Task: estimate the Boltzmann equation in r2SCAN+rVV10 result for In₂TeSe₄ (I4/m, tetragonal).
Answer: off-diagonal fraction κOD/κL at 300 K (BTE, r2SCAN) 2.00 %, max/min LTC anisotropy at 300 K (DFT-r2SCAN + BTE) 1.31, smallest eigenvalue of the κL tensor at 300 K (r2SCAN-BTE) 2.94 W/m·K, average relative linewidth ⟨Γ/ω⟩ at 300 K from the r2SCAN phonon Boltzmann equation 1.90 % and mean κ_lat at T = 300 K obtained by solving the phonon Boltzmann equation with r2SCAN force constants 3.24 W/m·K

Q: What does r²SCAN give for LiMnTiO₄ (P4₃22, tetragonal)?
A: The max. atomic moment is 3.22 μB, the volume magnetization μ0M is 0.00 T and the E(lowest non-FM order) − E(FM) is -29 meV per magnetic atom.

Task: estimate the r²SCAN result for MgCdGe₂As₄ (I4̄, tetragonal).
Answer: mass per unit volume 4.84 g/cc, E_hull (compound itself excluded from the hull) 3 meV atom⁻¹ and cohesive energy 3.01 eV atom⁻¹

Task: estimate the r²SCAN result for Li₂BaGeSe₄ (I4̄2m, tetragonal).
Answer: mass per unit volume 4.33 g/cc, E_hull (compound itself excluded from the hull) -24 meV atom⁻¹ and cohesive energy 3.74 eV atom⁻¹
As measured, Li2BaGeSe4 (I-42m) has a density of 4.431 g/cm³ (tetragonal, calculated from X-ray cell).